Calculated properties

Calculations on Al5Ta3 (Cmmm, orthorhombic) with PBEsol yield a DOS within ~0.2 eV of E_F of 0.493 states/eV per atom, a Voigt–Reuss–Hill shear modulus of 73.61 GPa, a polycrystalline Young's modulus (Hill) of 189.7 GPa, a ν_VRH of 0.288, a longitudinal acoustic velocity (polycrystalline average) of 5.314 km s⁻¹ and a transverse elastic wave velocity in the polycrystal of 2.898 km s⁻¹.

Calculations on AgSrI5Br (P1, triclinic) with PBEsol (remark: doubtful: the average over energy may be far from the value at the Fermi level itself, and can even change the other way) yield a DOS within ~0.2 eV of E_F of 0.549 states/eV per atom.

Calculations on Ag4PdCa (F-43m, cubic) with PBEsol yield a DOS within ~0.2 eV of E_F of 0.260 states/eV per atom, a Voigt–Reuss–Hill shear modulus of 35.72 GPa, a polycrystalline Young's modulus (Hill) of 95.25 GPa, an elastic modulus C11 of 131.9 GPa, an elastic modulus C12 of 76.75 GPa and an elastic modulus C44 of 42.48 GPa.

Calculations on Ta2NbAsP2 (Amm2) (-3% uniaxial strain along [001], other dimensions held) with LDA yield a DOS within ~0.2 eV of E_F of 0.158 states/eV per atom, an elastic strain energy of 13.96 meV atom⁻¹ and a stress along the uniaxial loading direction (positive for tension) of -9.560 GPa.

Calculations on ZnCuYCa (F-43m, cubic) with PBEsol+SOC yield a DOS within ~0.2 eV of E_F of 0.622 states/eV per atom and an average band velocity magnitude at E_F of 4.625 10⁵ m/s.

Calculations on Ca4Zn (I4/mmm) with MS-PBEl yield a DOS within ~0.2 eV of E_F of 0.897 states/eV per atom.

Calculations on Ti2Se (P63/mmc) (-1.2% biaxial strain in the (0001) plane) with r2SCAN yield a DOS within ~0.2 eV of E_F of 0.603 states/eV per atom, an elastic strain energy of 3.258 meV atom⁻¹ and an average in-plane stress (tensile positive) of -2.541 GPa.

With HSE06, we obtain for AuPt2La (P4/mmm, tetragonal) a DOS within ~0.2 eV of E_F of 0.267 states/eV per atom and an average band velocity magnitude at E_F of 4.699 10⁵ m/s.

With HSE06, we obtain for Ta4W2Ti3 (P-3m1) a DOS within ~0.2 eV of E_F of 1.047 states/eV per atom.

With PBEsol, we obtain for columbium carbide (P-6m2, hexagonal) a DOS within ~0.2 eV of E_F of 0.809 states/eV per atom and an average band velocity magnitude at E_F of 3.703 10⁵ m/s.

With PBEsol, we obtain for TiAl3-type Pt3V (+1% biaxial strain in the (100) plane) a DOS within ~0.2 eV of E_F of 0.928 states/eV per atom, an average band velocity magnitude at E_F of 3.115 10⁵ m/s, a spin polarisation near the Fermi level of 26.87 %, a maximum site-projected spin moment of 0.551 μB, an elastic strain energy of 2.844 meV atom⁻¹ and an average in-plane stress (tensile positive) of 3.218 GPa. Experiment gives unstrained Pt3V (phase not stated) an ordered moment of 1 μB (for V, 1.7 K, atomically ordered).

Calculations on TaTiGe (P4/nmm, tetragonal) with LDA yield a DOS within ~0.2 eV of E_F of 0.574 states/eV per atom.

With r2SCAN, we obtain for CuAg (Pm-3m, cubic) (on the lattice of PdCu) a DOS within ~0.2 eV of E_F of 0.259 states/eV per atom, an average band velocity magnitude at E_F of 13.61 10⁵ m/s, a Drude ħω_p (rms average over x, y and z) of 9.588 eV and a ρ_0λ averaged over transport directions of 7.104 10⁻¹⁶ Ω m².

Calculations on ZnPdPtTi (I-4m2, tetragonal) (on the lattice of ScPtPdZn) with HSE06 yield a DOS within ~0.2 eV of E_F of 0.226 states/eV per atom and an average band velocity magnitude at E_F of 2.975 10⁵ m/s.

Calculations on Ta2VMoC4 (R3m) with BEEF-vdW yield a DOS within ~0.2 eV of E_F of 0.443 states/eV per atom.

Calculations on NbTiBa2O6 (Fm-3m, cubic) with LDA yield a DOS within ~0.2 eV of E_F of 0.214 states/eV per atom.

With PBEsol+SOC, we obtain for FeRuSc2 (P4/mmm, tetragonal) a DOS within ~0.2 eV of E_F of 1.201 states/eV per atom, a maximum site-projected spin moment of 1.498 μB and a largest single-atom μ_orb (magnitude) of 0.070 μB.

With r²SCAN+rVV10, we obtain for LaRhBiO6 (P312) a DOS within ~0.2 eV of E_F of 0.390 states/eV per atom, a spin polarisation near the Fermi level of -97.58 % and a maximum site-projected spin moment of 0.565 μB.

Calculations on Cu2AgNi (I-4m2, tetragonal) with WC yield a DOS within ~0.2 eV of E_F of 0.477 states/eV per atom and an average band velocity magnitude at E_F of 5.759 10⁵ m/s.

Calculations on La2AsS (P4/mmm, tetragonal) with PBEsol yield a DOS within ~0.2 eV of E_F of 0.383 states/eV per atom, an average band velocity magnitude at E_F of 6.558 10⁵ m/s, a Voigt–Reuss–Hill shear modulus of 44.96 GPa, a polycrystalline Young's modulus (Hill) of 113.6 GPa, an elastic modulus C11 of 136.4 GPa and an elastic modulus C12 of 80.60 GPa.

Calculations on Mo2ZrC2 (Immm, orthorhombic) with HSE06 yield a DOS within ~0.2 eV of E_F of 0.428 states/eV per atom.

With PBEsol, we obtain for Ga5N4As (I-4m2) a DOS within ~0.2 eV of E_F of 0.092 states/eV per atom, a Voigt–Reuss–Hill shear modulus of 69.42 GPa, a polycrystalline Young's modulus (Hill) of 180.0 GPa, an elastic modulus C11 of 250.8 GPa, an elastic modulus C12 of 84.72 GPa and an elastic modulus C13 of 116.2 GPa.

Calculations on CoNiO2 (R-3m, rhombohedral) (+3.6% biaxial strain in the (0001) plane) with HISS yield a DOS within ~0.2 eV of E_F of 0.079 states/eV per atom, an elastic strain energy of 29.55 meV atom⁻¹ and an average in-plane stress (tensile positive) of 13.34 GPa.

With PBEsol, we obtain for Fe3Ga (Immm) a DOS within ~0.2 eV of E_F of 0.786 states/eV per atom, an average band velocity magnitude at E_F of 2.879 10⁵ m/s, a spin polarisation near the Fermi level of -21.94 % and a maximum site-projected spin moment of 2.258 μB. When Fe3Ga (Fm-3m) is measured, the ordered moment is 1.5 μB (for Fe, 298 K, site A).